Crystal & Space group & System & Functional & Density of states within about 0.2 eV of the Fermi energy [states/eV per atom] & Energy difference ΔE with respect to the unstrained lattice [meV per atom] & τ [GPa] \\
\hline
NiIr$_{2}$TiSi$_{4}$ & Pm, #6 & +1.12% shear strain between [100] and [010] & GGA-PBE & 0.561 & 0.168 & 0.334 \\